Calculated properties

compound; space group; functional; remark; mean distance from the Lu site to its 6 nearest neighbours [Å]
AlBiLuO6Sc; #146; DFT (PBE); doubtful; 2.227
LuO8ScTa2; #3; r2SCAN meta-GGA; -; 2.217
LuAl2GaO6; R3; DFT (PBEsol); doubtful; 2.217
GaLu3O6; #146; DFT (PBEsol); doubtful; 2.206
AlGa2LuO6; #8; DFT (PBEsol); -; 2.202
LuNbO8TaY; #3; r2SCAN meta-GGA; -; 2.293